First-principles data

Calculations on ordered Sn0.5Ge0.5SeS (P1, No. 1) with r2SCAN+D3(BJ) yield a density of 4.116 g/cm³, a ⟨dNN⟩ of 2.309 Å, a lattice constant a of 6.236 Å, a lattice constant b of 6.289 Å, a lattice constant c of 8.631 Å and a mean Ge–neighbor distance (4 nearest neighbors) of 2.298 Å.
Calculations on Sn3NbTaS7Se3 (Cm, No. 8) with r2SCAN+D3(BJ) yield a density of 5.104 g/cm³, a ⟨dNN⟩ of 2.517 Å, a lattice constant a of 13.56 Å, a lattice constant b of 3.608 Å, a lattice constant c of 14.54 Å and a β (conventional cell) of 93.46 deg.
Calculations on Y2LuScS6 (C2/m) with r²SCAN yield a density of 4.557 g/cm³, a ⟨dNN⟩ of 2.619 Å, a lattice constant a of 12.23 Å, a lattice constant b of 3.739 Å, a lattice constant c of 9.415 Å and a β (conventional cell) of 92.78 deg.
Calculations on ZnAuPdNi (Pmmm, No. 47) with r²SCAN yield a density of 12.66 g/cm³, a ⟨dNN⟩ of 2.636 Å, a mean Ni–neighbor distance (12 nearest neighbors) of 2.711 Å and a mean Pd–neighbor distance (12 nearest neighbors) of 2.711 Å.
With r²SCAN, we obtain for Al6Cu2MoNb3 (P3m1, No. 156) a density of 6.218 g/cm³, a ⟨dNN⟩ of 2.591 Å, a lattice constant a of 5.100 Å, a lattice constant c of 7.868 Å, a mean Nb–neighbor distance (16 nearest neighbors) of 2.969 Å and a mean Mo–neighbor distance (16 nearest neighbors) of 2.959 Å.
With HSE, we obtain for Zn4Cd2STe4Se (Cm, No. 8) a density of 5.409 g/cm³, a ⟨dNN⟩ of 2.543 Å, a lattice constant a of 22.41 Å, a lattice constant b of 4.312 Å, a lattice constant c of 7.463 Å and a β (conventional cell) of 109.4 deg.
Calculations on Co4W3VGe4 (Pm, No. 6) with r²SCAN yield a density of 12.00 g/cm³, a ⟨dNN⟩ of 2.386 Å, a lattice constant a of 6.161 Å, a lattice constant b of 3.609 Å, a lattice constant c of 7.026 Å and a β (conventional cell) of 90.08 deg.
With r²SCAN, we obtain for Cs2GeBr4ClI (I4mm, No. 107) a density of 4.149 g/cm³, a ⟨dNN⟩ of 2.789 Å, a lattice constant a of 7.819 Å, a lattice constant c of 10.74 Å, a mean nearest-neighbour distance of Cl of 2.300 Å and a mean nearest-neighbour distance of Br of 2.514 Å.
Calculations on ordered ZnSe0.125Te0.875 (Pmm2, No. 25) with HSE yield a density of 5.494 g/cm³, a ⟨dNN⟩ of 2.613 Å, a lattice constant a of 4.309 Å, a lattice constant b of 8.618 Å, a lattice constant c of 12.17 Å and a mean Zn–neighbor distance (4 nearest neighbors) of 2.638 Å.
Calculations on SiGe2 (C222_1, No. 20) with r²SCAN yield a density of 4.814 g/cm³, a ⟨dNN⟩ of 2.428 Å, a lattice constant a of 8.270 Å, a lattice constant b of 8.294 Å, a lattice constant c of 6.975 Å and a mean Ge–neighbor distance (4 nearest neighbors) of 2.458 Å.
Calculations on GaAlBa3GeSi (Cc, No. 9) with r²SCAN yield a density of 4.617 g/cm³, a ⟨dNN⟩ of 2.945 Å, a lattice constant a of 6.692 Å, a lattice constant b of 19.86 Å, a lattice constant c of 6.692 Å and a β (conventional cell) of 99.80 deg.
With r²SCAN, we obtain for ZnGeO3 (Ibam, No. 72) a density of 4.651 g/cm³, a ⟨dNN⟩ of 1.792 Å, a lattice constant a of 9.467 Å, a lattice constant b of 9.820 Å, a lattice constant c of 5.715 Å and a mean Ge–neighbor distance (4 nearest neighbors) of 1.749 Å.
With r²SCAN, we obtain for Zr4Cu6AlGa (Fmm2) a density of 7.405 g/cm³, a ⟨dNN⟩ of 2.612 Å, a mean Ga–neighbor distance (3 nearest neighbors) of 2.506 Å and a mean Al–neighbor distance (3 nearest neighbors) of 2.495 Å.
Calculations on ordered CdS0.5Te0.5 (I-42d, No. 122) with HSE yield a density of 5.314 g/cm³, a ⟨dNN⟩ of 2.634 Å, a lattice constant a of 6.227 Å, a lattice constant c of 12.40 Å and a mean S–neighbor distance (4 nearest neighbors) of 2.571 Å.
Calculations on GaAl4Zn2Ba (Immm, No. 71) with r²SCAN yield a density of 4.620 g/cm³, a ⟨dNN⟩ of 2.639 Å, a lattice constant a of 4.351 Å, a lattice constant b of 7.314 Å, a lattice constant c of 10.07 Å and a mean Al–neighbor distance (2 nearest neighbors) of 2.619 Å.
With r²SCAN, we obtain for TiCuNi4 (R3m) a density of 8.260 g/cm³, a ⟨dNN⟩ of 2.430 Å, a lattice constant a of 4.624 Å, a lattice constant c of 11.28 Å, a mean Cu–neighbor distance (6 nearest neighbors) of 2.305 Å and a mean Ni–neighbor distance (6 nearest neighbors) of 2.408 Å.
With r²SCAN, we obtain for W3VB8 (P6/mmm, No. 191) a density of 11.20 g/cm³, a ⟨dNN⟩ of 1.951 Å, a lattice constant a of 6.072 Å, a lattice constant c of 3.198 Å, a mean V–neighbor distance (12 nearest neighbors) of 2.357 Å and a mean W–neighbor distance (12 nearest neighbors) of 2.378 Å.
With r²SCAN, we obtain for Sn4Cu4Pt3NiSc4 (P-43m, No. 215) a density of 9.672 g/cm³, a ⟨dNN⟩ of 2.754 Å, a lattice constant a of 6.436 Å, a mean Pt–neighbor distance (8 nearest neighbors) of 2.805 Å and a mean Ni–neighbor distance (8 nearest neighbors) of 2.734 Å.
Calculations on HfNb2TaO8 (Pmmm, No. 47) with r²SCAN yield a density of 7.769 g/cm³, a ⟨dNN⟩ of 2.033 Å, a lattice constant a of 3.023 Å, a lattice constant b of 6.857 Å, a lattice constant c of 6.941 Å and a mean Nb–neighbor distance (6 nearest neighbors) of 2.062 Å.
Calculations on Ag6Ni3Sb2 (C2/m, No. 12) with GGA-PBEsol yield a density of 10.10 g/cm³, a ⟨dNN⟩ of 2.702 Å, a lattice constant a of 8.589 Å, a lattice constant b of 4.018 Å, a lattice constant c of 10.67 Å and a β (conventional cell) of 107.7 deg.
Calculations on MgCd3Zn2Te3Se3 (Cm) with HSE yield a density of 5.195 g/cm³, a ⟨dNN⟩ of 2.595 Å, a lattice constant a of 16.25 Å, a lattice constant b of 4.366 Å, a lattice constant c of 10.40 Å and a β (conventional cell) of 105.6 deg.
With HSE, we obtain for ordered ZnSn0.25Si0.75P2 (C2, No. 5) a density of 3.709 g/cm³, a ⟨dNN⟩ of 2.294 Å, a lattice constant a of 7.723 Å, a lattice constant b of 10.68 Å, a lattice constant c of 7.729 Å and a β (conventional cell) of 90.00 deg.
With GGA-PBEsol, we obtain for NdAlSiGe (P3m1) a density of 5.452 g/cm³, a ⟨dNN⟩ of 2.617 Å, a lattice constant a of 4.163 Å, a lattice constant c of 11.04 Å, a mean Si–neighbor distance (3 nearest neighbors) of 2.474 Å and a mean Ge–neighbor distance (3 nearest neighbors) of 2.485 Å.
With r²SCAN, we obtain for ordered Mg0.5Cd0.5Te (P4/mmm, No. 123) a density of 5.947 g/cm³, a ⟨dNN⟩ of 3.012 Å, a mean Cd–neighbor distance (6 nearest neighbors) of 3.013 Å and a mean Mg–neighbor distance (6 nearest neighbors) of 3.013 Å.